{"compound": "wurtzite GaN", "space_group": "P63mc", "system": "Al on Ga's site next to a vacancy of Ga, charge -2, spin 1/2, about C1 symmetry, nucleus: Al with 4 N at 1.80 to 1.92 Å, part of the defect, 3.88 Å from the atom with the most spin", "method": "HSE06 hybrid DFT", "remark": "the isotropic part lacks core polarization", "a_iso(²⁷Al) [MHz]": -0.98, "axial hyperfine coupling constant b of ²⁷Al with A∥ = a + 2b [MHz]": 0.31}
{"compound": "Si-I", "system": "aluminum interstitial (Al(i)), charge +2, spin 1/2, about Td symmetry, nucleus: Al with 10 Si at 2.48 to 2.77 Å, part of the defect and with the most spin", "method": "r²SCAN on HSE06 geometries", "remark": "the isotropic part lacks core polarization", "a_iso(²⁷Al) [MHz]": 1260, "axial hyperfine coupling constant b of ²⁷Al with A∥ = a + 2b [MHz]": 0.00}
{"compound": "α-Al2O3", "system": "carbon interstitial (C(i)), charge +3, spin 1/2, about C1 symmetry, nucleus: Al with 6 O at 1.83 to 2.05 Å, 2.36 Å from the atom with the most spin", "method": "HSE06 hybrid DFT", "remark": "a lower, rearranged state exists; the isotropic part lacks core polarization", "a_iso(²⁷Al) [MHz]": -11.5, "axial hyperfine coupling constant b of ²⁷Al with A∥ = a + 2b [MHz]": 0.99}
{"compound": "2H-AlN", "system": "boron–vacancy complex (BAl–VAl), charge 0, spin 3/2, about C1 symmetry, nucleus: Al with 4 N at 1.86 to 1.91 Å, 5.28 Å from the atom with the most spin", "method": "r²SCAN on HSE06 geometries", "remark": "the isotropic part lacks core polarization", "a_iso(²⁷Al) [MHz]": -8.56, "axial hyperfine coupling constant b of ²⁷Al with A∥ = a + 2b [MHz]": 0.25}
{"compound": "rutile O2Ti", "space_group": "P4_2/mnm, tetragonal", "system": "aluminum substituting for titanium (AlTi), charge +1, spin 1, about Cs symmetry, nucleus: Al with 6 O at 1.87 to 1.95 Å, part of the defect, 1.95 Å from the atom with the most spin", "method": "HSE06 hybrid DFT", "remark": "the isotropic part lacks core polarization", "a_iso(²⁷Al) [MHz]": -19.3, "axial hyperfine coupling constant b of ²⁷Al with A∥ = a + 2b [MHz]": -0.58}
{"compound": "α-quartz O2Si", "space_group": "P3_221, trigonal", "system": "aluminum substituting for silicon (AlSi), charge +1, spin 1, about C2 symmetry, nucleus: Al with 4 O at 1.67 to 1.80 Å, part of the defect, 1.8 Å from the atom with the most spin", "method": "DD-PBE0 on HSE06 geometries", "remark": "HSE06, which gave the structure, may spread the hole too far; the isotropic part lacks core polarization", "a_iso(²⁷Al) [MHz]": -27.7, "axial hyperfine coupling constant b of ²⁷Al with A∥ = a + 2b [MHz]": -0.83}